Pb3Si2GeCl18 (R32) was studied in LDA (remark: doubtful: it includes the strain energy of another functional's geometry), where its excess enthalpy over a mechanical mixture of P312 PbGeCl6 and P312 PbSiCl6 equals 0.018 meV per atom.